Computed values

formula	space group	case	functional	remark	isotropic hyperfine parameter a for ²⁷Al [MHz]	²⁷Al dipolar hyperfine coupling b (A∥ = a_iso + 2b) [MHz]
wurtzite AlN	P63mc	vacancy-boron pair (V_Al–B_Al), charge -2, spin 1/2, about C1 symmetry, nucleus: Al with 4 N at 1.87 to 1.95 Å, 1.95 Å from the atom with the most spin	HSE	the isotropic part lacks core polarization	-25.8	0.91